DFT results

Formula; System; Theory; Remark; (0/-1) charge transition level above the a-In3GaZn2O8 VBM [eV]
Ga replacing Hf near the interface of an amorphous HfO2 layer on amorphous In3GaZn2O8; at a depth of 1.9 Å in amorphous HfO2 from interface 1, 8-fold coordinated by O; HISS; "one site in one model; a metastable level in HSE06; the same calculation in HSE06 missed its lab check"; 1.24